First-principles data

Compound & Symmetry & Case & measured & Method & Remark & Result \\
\hline
LaNbO$_8$Si$_2$ & I$\bar{4}$m2, #119 & indium atom occupying a silicon lattice site (In$_{Si}$) (site 2 of 2), 1 in every 8 substituted & - & DFT (r2SCAN) & doubtful: two programs disagree under PBEsol & total magnetic moment per cell 1 μB \\
rock-salt SrS & Fm-3m & (001) surface, 17.9 Å film & - & DFT (PBEsol) & - & ⟨d$_{NN}$⟩ 2.965 Å; film thickness measured between the outermost atomic centers 14.94 Å; shortest interatomic distance d$_{min}$ 2.928 Å \\
V2TaNbO8 & C222 & - & - & DFT (PBEsol) & doubtful & electronic DOS in a window of about ±0.4 eV centered on the Fermi energy 0.509 states/eV per atom; DOS spin polarization near E$_F$ 88.24 % \\
Bi$_2$GeTe$_4$ & R$\bar{3}$m, #166 & atomically thin sheet, 2 monolayers & bulk Bi2GeTe4 (R-3m): band gap 0.18 eV & hybrid DFT (HSE06) & - & calculated VBM–CBM gap 1.0 eV \\
Al$_4$CuPt & I422, #97 & cadmium atom occupying an aluminum lattice site (Cd$_{Al}$), 1 in every 16 substituted & - & DFT (PBE) & - & length of lattice vector a 6.171 Å; unit-cell parameter c 5.016 Å; mean dopant-site bond length (CN = 15) 3.063 Å; relative change in volume per atom 1.608 % \\
C$_2$GeSn & - & atomically thin sheet & - & DFT (PBE) & doubtful: the cell and its end members may not have kept one structure & mixing energy relative to isostructural GeC and SnC sheets 51.68 meV/atom \\
CdSe & - & (10$\bar{1}$0)-oriented film, ~15 Å thick, outermost Se replaced by S & - & DFT (PBEsol) & - & conduction band minimum below the vacuum level 4.7 eV \\
MoS$_4$Ta & P$\bar{6}$m2, #187 & - & - & DFT (PBEsol) & - & electronic DOS in a window of about ±0.4 eV centered on the Fermi energy 0.331 states/eV per atom \\
beta-INZr & - & - & - & r²SCAN+rVV10 & - & calculated minimum direct energy gap 2.146 eV \\
BCoNi & Ima2, #46 & - & - & PET-OMat-S (machine-learned potential) & - & atomic volume 9 Å^3/atom \\
tetragonal OSZr & P4/nmm, #129 & (100) surface, t$_{film}$ = 7.2 Å & - & HSE06@PBE & - & E$_{vac}$ − E$_{VBM}$ 6.4 eV \\
NiScSi & Pnma, #62 & (010) surface, t$_{film}$ = 4.0 Å & - & DFT (PBE) & - & work function 3.8 eV \\
Ba$_2$O$_6$TaZr & P4/mmm, #123 & - & - & SCAN & - & electronic DOS in a window of about ±0.4 eV centered on the Fermi energy 0.185 states/eV per atom \\
CdPdSc$_2$Zn$_2$ & Amm2, #38 & - & - & DFT (PBEsol) & - & calculated VBM–CBM gap 0.0 eV \\
rock-salt MgO & - & nitrogen atom occupying an oxygen lattice site (N$_{O}$), 1 in every 16 substituted & - & DFT (PBEsol) & - & total magnetic moment per cell 1 μB; highest spin moment of any atom 0.525 μB \\
zinc-blende SZn & - & (110) surface, t$_{film}$ = 11.4 Å & - & DFT (r2SCAN) & - & specific surface energy 0.5 J/m² \\